First-principles data

We ran r2SCAN meta-GGA on SrPd (Cmcm, No. 63) and found that its K0 is 43 GPa. When Nb3Ni (Pm-3n) is calculated with r2SCAN meta-GGA, the K0 is 192 GPa.